- a-InGaZnO4 at a low density of 4.75 g/cm³, O atom (bonded to 2 In and 1 Zn; 3.57 Å from the defect) at interstitial H (charge -1; as H on metal; nearest metals In at 1.8 Å, Ga at 3.0 Å, Ga at 3.0 Å, In at 3.0 Å and Zn at 3.1 Å): HSE06 on r2SCAN geometries (remark: such values missed their lab check; a learned potential made the glass; usually not the lowest form at this charge) ¹⁷O C_Q 4.79 MHz